First-principles data

Formula & Symmetry & Method & Result \\
\hline
hexagonal Sc$_{3}$Ir$_{2}$In$_{3}$ & P$\bar{6}$2m & r2SCAN & surface energy of the most stable facet and termination 0.68 J/m^2; electron work function for the energetically most favorable surface orientation and termination 4.24 eV \\
hexagonal Zr$_{5}$Ge$_{3}$C & P6$_{3}$/mcm & r2SCAN & surface energy of the most stable facet and termination 1.74 J/m^2; electron work function for the energetically most favorable surface orientation and termination 4.34 eV \\
cubic PaTc$_{2}$Sn & Fm$\bar{3}$m & r2SCAN & surface energy of the most stable facet and termination 1.16 J/m^2 \\
rhombohedral Ti$_{8}$C$_{5}$ & R$\bar{3}$m & r2SCAN & surface energy of the most stable facet and termination 1.95 J/m^2; electron work function for the energetically most favorable surface orientation and termination 3.63 eV \\
kappa-phase Hf$_{9}$Mo$_{4}$B & - & r2SCAN & surface energy of the most stable facet and termination 1.95 J/m^2 \\
orthorhombic Mn$_{2}$CoGe & Imm2 & r2SCAN & surface energy of the most stable facet and termination 1.38 J/m^2; electron work function for the energetically most favorable surface orientation and termination 4.97 eV \\
rhombohedral Pd$_{6}$Te & R$\bar{3}$m & r2SCAN & surface energy of the most stable facet and termination 0.31 J/m^2; electron work function for the energetically most favorable surface orientation and termination 4.55 eV \\
hexagonal GdYO$_{2}$ & P6$_{3}$/mmc & r2SCAN & surface energy of the most stable facet and termination 0.88 J/m^2; electron work function for the energetically most favorable surface orientation and termination 3.11 eV \\